Computed values

Compound; Symmetry; Functional; E_f [eV/atom]
CsBa₃(CN₂)(N₃)F₄; No. 18; r2SCAN+rVV10; -2.1